First-principles data

MnFePtNi [Pmmm], +1.6% uniaxial strain along [100] by PBE => volume 13 Å³ per atom